Simulation summary

According to HSE06 at r²SCAN's lattice, H at an interstitial site (H_i) in wurtzite OZn (trigonal C_3v center, charge q = +1) has a H–O bond length at the defect of 0.959 Å.

According to HSE06 at r²SCAN's lattice, Ga on Ge's site next to interstitial H in rutile GeO2 in P42/mnm (charge 0, C1 symmetry) has a H–O bond length at the defect of 0.980 Å and a d(H···O) from the defect H to the closest acceptor it faces of 1.962 Å.

According to PBEsol at r²SCAN's lattice, H at an interstitial site (H_i) in rock-salt MgO (trigonal C_3v center, charge q = +1) has a H–O bond length at the defect of 0.993 Å and a d(H···O) from the defect H to the closest acceptor it faces of 2.165 Å.

At the DFT-r2SCAN level, substitutional Si on the Hf site neighboring H at an interstitial site (Si_Hf–H_i) in HfO2 in #29 (C1 geometry, q = +1) shows a H–O bond length at the defect of 0.979 Å, a d(H···O) from the defect H to the closest acceptor it faces of 1.81 Å, a mean Si–O distance (defect Si to 5 O neighbours) of 1.821 Å and a total spin magnetic moment of 0 μ_B.

At the HSE06 at r²SCAN's lattice level, substitutional Si on the In site neighboring H at an interstitial site (Si_In–H_i) in bixbyite In2O3 (C1 geometry, q = +2) shows a H–O bond length at the defect of 0.979 Å, a d(H···O) from the defect H to the closest acceptor it faces of 1.744 Å and a mean Si–O distance (defect Si to 4 O neighbours) of 1.684 Å.

At the RPBE at r²SCAN's lattice level, H at an interstitial site (H_i) in HfO4Si in #141 (C1 geometry, q = +1) shows a H–O bond length at the defect of 1.008 Å and a d(H···O) from the defect H to the closest acceptor it faces of 1.8 Å.

According to HSE06 at r²SCAN's lattice, substitutional Y on the Hf site neighboring H at an interstitial site (Y_Hf–H_i) in HfO4Zr in #7 (polar orthorhombic polymorph, Hf/Zr ordered in alternate (001) layers, net charge 0, local symmetry C1) has a H–O bond length at the defect of 0.969 Å and a d(H···O) from the defect H to the closest acceptor it faces of 1.974 Å.

According to PBEsol at r²SCAN's lattice, substitutional Ca on the Al site neighboring H at an interstitial site (Ca_Al–H_i) in corundum (Al2O3) (C1 geometry, q = 0) has a H–O bond length at the defect of 1.006 Å and a d(H···O) from the defect H to the closest acceptor it faces of 1.738 Å.

According to RPBE at r²SCAN's lattice, substitutional As on the Si site neighboring H at an interstitial site (As_Si–H_i) in low quartz (O2Si) (C1 geometry, q = 0) has a H–O bond length at the defect of 0.978 Å and a d(H···O) from the defect H to the closest acceptor it faces of 1.737 Å.

At the PBEsol at r²SCAN's lattice level, H at an interstitial site neighboring interstitial O (H_i–O_i) in baddeleyite (O2Zr) (charge state +1, 3-fold coordinated O site, C1 symmetry) shows a H–O bond length at the defect of 0.993 Å, a d(H···O) from the defect H to the closest acceptor it faces of 1.849 Å and an O-O bond distance at the defect site of 1.478 Å.

At the PBEsol at r²SCAN's lattice level, H at an interstitial site neighboring H at an interstitial site (H_i–H_i) in A-La2O3 (charge +2, at a 4-fold site of O, C1 but nearly Cs symmetry) shows a 2nd shortest H–O bond length at the defect of 1.012 Å, a d(H···O) to the closest acceptor faced by one of the two H atoms in the defect of 1.633 Å, a minimum H-O bond distance at the defect site of 1.011 Å and a H···O separation between the other hydrogen of the defect's pair and the closest acceptor it faces of 1.647 Å.

According to DFT-r2SCAN, H at an interstitial site neighboring interstitial O (H_i–O_i) in β-Ga2O3 (q = -1, point group C1, approximately Cs) has a H–O bond length at the defect of 0.994 Å, a d(H···O) from the defect H to the closest acceptor it faces of 1.341 Å and a total spin magnetic moment of 0 μ_B.

At the RPBE at r²SCAN's lattice level, H at an interstitial site (H_i) in rhombohedral AlLaO3 (C1 geometry, q = +1) shows a H–O bond length at the defect of 0.988 Å and a d(H···O) from the defect H to the closest acceptor it faces of 1.739 Å.

According to DFT-r2SCAN, H at an interstitial site neighboring H at an interstitial site (H_i–H_i) in rutile O2Ti (C1 geometry, q = +2) (remark: the perfect host has unstable modes in r2SCAN) has a minimum H-O bond distance at the defect site of 0.978 Å, a H···O separation between the other hydrogen of the defect's pair and the closest acceptor it faces of 2.067 Å, a 2nd shortest H–O bond length at the defect of 0.979 Å, a d(H···O) to the closest acceptor faced by one of the two H atoms in the defect of 2.022 Å and a total spin magnetic moment of 0 μ_B.

At the PBEsol at r²SCAN's lattice level, H at an interstitial site neighboring H at an interstitial site (H_i–H_i) in cuprite Cu2O (C1 geometry, q = 0) (remark: the structure may be metastable in r2SCAN; the defect has a further local mode, which wasn't calculated) shows a H–O bond length at the defect of 0.998 Å and a mean separation of 2 neighboring copper atoms from the defect's hydrogen atom closest to copper of 1.584 Å.

According to DFT-r2SCAN, H at an interstitial site (H_i) in wurtzite BeO in #186 (trigonal C_3v center, charge q = +1) has a H–O bond length at the defect of 0.957 Å, a d(H···O) from the defect H to the closest acceptor it faces of 2.137 Å and a total spin magnetic moment of 0 μ_B.